Formula; Functional; Remark; Dens. [g/cm³]
NiWSi glass (atomic ratio Ni:W:Si = 68:5:27); r²SCAN; "a learned potential made the glass; some cells are partly ordered"; 8.44